LAK on r2SCAN geometries run on amorphous 1:3:2 indium-gallium-zinc oxide, In atom (bonded to 6 O; 3.13 Å from the defect) at interstitial H (charge +1; as a hydroxyl; nearest metals Ga at 2.4 Å, Zn at 2.6 Å, In at 2.6 Å, Ga at 2.7 Å and Zn at 2.9 Å) (remark: such values missed their lab check, which had only other elements; a learned potential made the glass) finished: quadrupole coupling C_Q of ¹¹⁵In = -134 MHz
HSE06-D3(BJ)//r2SCAN+rVV10 with a CCSD(T) cluster correction run on amorphous SiO2 with 4.1 OH per nm², etch step (*O)2SiF2 + HCOOH(g) → (*O)SiF2(OCHO) + *OH (HCOOH breaking the Si-O back bond; once the site has reacted with 1 HF), at the Si that starts bonded to F at 1.57, F at 1.58, O at 1.60 and O at 1.61 Å, whose 1.61 Å bond breaks, 1.45 nm² cell (remark: r2SCAN+rVV10 missed its lab check on barriers; one patch of a glass that a learned potential made; one site of one small amorphous model; the surface is metastable, as it has a lower form) finished: activation barrier (from the adsorbed state) = 0.97 eV, transition-state energy (relative to the separated reactants) = 0.30 eV, reverse barrier = 0.14 eV
LAK run on O vacancy in a stack of amorphous Al2O3 sandwiched between Mo(110) electrodes, with an excess of 6.2 O per nm², in amorphous Al2O3, 3.7 Å from the outermost electrode layer at interface 1, site with 3 Al nearest neighbours, areal density 8.9×10¹³ cm⁻² (remark: one site in one model; unstable Bader basins) finished: number of Bader electrons that the electrode gains from the defect = 0.00
r2SCAN+rVV10 with HSE06 band edges run on GeAsSe (Pnna), Cl on Se's site (remark: this method missed its lab check) finished: highest stable charge = 1 e, lowest stable charge = -1 e
scalar-relativistic MP2 run on pair of neutral Ga and Ag atoms in vacuum, spin treatment: unrestricted, state: lowest found (remark: unlike r2SCAN's) finished: net number of unpaired spins (1.3 Å apart) = 0.00
r2SCAN+rVV10 run on hydroxylated β-Ga2O3(010), with 5.8 terminal OH and 5.8 bridging OH per nm², reaction O-H* + SnMe(NMe2)3 → O-SnMe(NMe2)2* + HNMe2 (first ligand exchange), 1.37 nm² cell (remark: this method missed its lab check on barriers; a barrierless path may exist) finished: activation barrier (from the adsorbed state) = 0.13 eV, transition-state energy (relative to the separated reactants) = -1.11 eV, reverse barrier (from the adsorbed products) = 0.88 eV, overall barrier (largest rise from any state to a later one, desorption included) = 1.12 eV
HSE06 ΔSCF on r2SCAN geometries run on a-InGaZnO4, O atom (of a hydroxyl; neighbours Ga at 1.88 Å (which has 4 O), Zn at 2.27 Å (5 O); H at 0.983 Å; 0.98 Å from the defect) at interstitial H (charge -1; as a hydroxyl; nearest metals Zn at 2.2 Å, Ga at 2.4 Å, Ga at 2.6 Å, In at 2.7 Å and Ga at 3.1 Å) (remark: a learned potential made the glass; the structure isn't a minimum in HSE06; metals trap two of the electrons, and in HSE06 such forms are almost never as stable as charge +1; includes a lasting rearrangement of the glass; without the cell's charged background, about 0.2 eV higher per unit of positive charge) finished: core-level O 1s binding-energy shift (relative to its element's mean in the defect-free film) = 1.20 eV
HSE06 + one-dimensional multiphonon theory run on α-Al2O3 (R-3c), Pd on Al's site, net spin 0 μB at charge +1 and 1 μB at charge 0 (remark: such values missed their lab check badly, and real capture can be far faster) finished: direct multiphonon capture cross-section at 300 K (hole capture at charge 0) = 1.6e-21 cm², direct multiphonon capture cross-section at 150 K (hole capture at charge 0) = 1.2e-21 cm², direct multiphonon capture cross-section at 450 K (hole capture at charge 0) = 3.6e-21 cm², direct multiphonon capture coefficient at 300 K (hole capture at charge 0) = 1.3e-14 cm³/s, activation energy of the capture cross-section near 300 K (hole capture at charge 0) = 0.03 eV
r2SCAN+rVV10//rev-vdW-DF2 run on CH3CH2CHC* on Si-terminated TiSi(210) (cell axes b < c < a) (remark: the same calculation in rev-vdW-DF2 missed its lab check) finished: formation energy (against CH4(g) and H2(g)) = 3.71 eV
LAK + Boltzmann transport run on N-covered bcc W(100) (8.1 N/nm², random deposition followed by annealing), mean of 2 realizations, slab cross-section 161 Å² (remark: the same calculation in r2SCAN missed its lab check; the bare face reconstructs in this cell) finished: diffuseness 1 - p of electron scattering (share of drift momentum lost, 0 if specular) = 0.866, added resistivity times thickness per surface of a thick film = 19.86 μΩ cm nm
r2SCAN+rVV10//rev-vdW-DF2 run on reaction Co(Me-amd)* → Co(CH3NC(CH2)NCH3)* + H* on Si-terminated CoSi2(111), Me-amd: N,N'-dimethylacetamidinate (remark: this method puts whole depositions too far uphill) finished: reaction energy (each species adsorbed separately) = 0.62 eV
harmonic transition-state theory on rev-vdW-DF2 run on CH3C(CH2)NCHCNC* → CH3C(CH2)NCHC* + CN* reaction on nickel-terminated δ-Ni2Si(100) (axes b < a < c) (remark: this method missed its lab check on barriers) finished: log10 of the forward rate constant in s⁻¹ (200 °C) = 4.3, log10 of the forward rate constant in s⁻¹ (300 °C) = 5.9, log10 of the forward rate constant in s⁻¹ (400 °C) = 7.0